Within HSE06, tetragonal Sc₃SiN (P4/mbm, No. 127) is found to have a volume of 16.2 Å³ per atom.